First-principles data

According to LAK on r²SCAN geometries, a Ga atom (bonded to 4 O; 3.72 Å from the defect) at an O vacancy (charge 0; the missing O was bonded to 1 In, 1 Ga and 2 Zn; nearest metals Zn at 1.6 Å, Zn at 1.7 Å, In at 2.1 Å, Ga at 2.9 Å and Ga at 3.7 Å) in In-Ga-Zn oxide (amorphous, 1:1:2 metal atomic ratio) (remark: such values missed their lab check; a learned potential made the glass; includes a lasting rearrangement of the glass) has a ⁷¹Ga quadrupolar coupling constant C_Q of -21.3 MHz.